DFT results

A Ga atom (bonded to 4 O; 2.48 Å from the defect) at an O vacancy (charge +2; the missing O was bonded to 1 In, 1 Ga and 1 Zn; nearest metals Zn at 2.0 Å, In at 2.3 Å, Ga at 2.5 Å, Zn at 3.1 Å and In at 3.3 Å) in InGaZnO4 quenched into the amorphous state at 270 K ps⁻¹ was studied in r2SCAN meta-GGA (remark: such values missed their lab check; a learned potential made the glass), where its quadrupole coupling C_Q of ⁷¹Ga equals -21.9 MHz and its field-gradient asymmetry η equals 0.88.